Within ωB97X-D3(BJ), gaseous LaH(NEtMe)2⁺ (doublet, cation of: bis(ethylmethylamido)hydridolanthanum) is found to have a lowest Hirshfeld spin population on one ethylmethylamido ligand of 0.05 and a highest Hirshfeld spin population on one ethylmethylamido ligand of 0.94.